Calculated properties

At the r2SCAN+D3(BJ) level, Cd4TeSSe2 (#6) (remark: doubtful: it includes the strain energy of another functional's geometry) shows a mixing enthalpy with respect to R3m Cd2SSe and R3m Cd2TeSe of 9.885 meV atom⁻¹.